formula	space group	case	theory	spin-up minus spin-down electron count in the atom's Voronoi cell [electrons]	atomic s spin population ρs (PAW sphere) [electrons]	atomic p spin population ρp (PAW sphere) [electrons]	d-orbital spin population in the atom's PAW sphere [electrons]	f-projected spin magnetization within the atom's PAW sphere [electrons]
monoclinic HfO2	P21/c	Tc on Hf's site, charge 0, spin 3/2, about C1 symmetry, nucleus: Tc with 6 O at 1.93 to 2.16 Å, part of the defect and with the most spin	hybrid DFT (HSE06)	2.452	0.010	0.009	2.316	0.002